- Sr2IrPd3Sn4 [P-4m2], (100) surface, ending in SrPd2Sn2 over SrIrPdSn2 and, on the other side, ending in SrIrPdSn2 over SrPd2Sn2: r²SCAN mean surface energy γ 0.88 J/m², mean tensile surface stress τ (in-plane average) 1.2 N/m